Computed values

| crystal | space group | system | functional | remark | result |
|---|---|---|---|---|---|
| Mg<sub>5</sub>HfAg<sub>4</sub> | P4/mmm | (110) face, 4.5 Å thick film | r²SCAN | doubtful | DOS within ~0.2 eV of E<sub>F</sub> 0.640 states/eV per atom |
| FePt3Ni3 | R3m | - | PBEsol | - | DOS within ~0.2 eV of E<sub>F</sub> 1.269 states/eV per atom; spin polarization around the Fermi energy -56.38 %; maximum atom-resolved spin moment 2.807 μ_B |
| La3ZnN | R-3c | (11-20) surface, 14.1 Å film | HSE06 | - | DOS within ~0.2 eV of E<sub>F</sub> 0.559 states/eV per atom |
| SrCaPtAl | R3m | (11-20) surface, 8.6 Å film | r²SCAN | doubtful | DOS within ~0.2 eV of E<sub>F</sub> 0.740 states/eV per atom |